crystal	space group	case	functional	result	expt.
MgGeO<sub>3</sub>	R32	-	SevenNet-0+D3(BJ) (machine-learned potential)	C<sub>44</sub> 90.34 GPa; ν<sub>H</sub> 0.277; aggregate compressional wave velocity V<sub>P</sub> 7.715 km/s; v<sub>t</sub> (polycrystal) 4.286 km/s; Debye temperature from elastic constants 665.2 K	MgGeO3 (ilmenite structure, R-3): longitudinal speed of sound 7.97 km/s (polycrystal), transverse speed of sound 4.21 km/s (polycrystal)
B2 YZn	Pm-3m	-2% biaxial strain in the (111) plane	DFT (PBE)	density of states N(E) averaged over approximately E<sub>F</sub> ± 0.2 eV 1.135 states/eV per atom; average v<sub>F</sub> 2.951 10⁵ m/s; energy relative to the unstrained structure 7.861 meV/atom; average in-plane stress (tensile positive) -2.785 GPa	-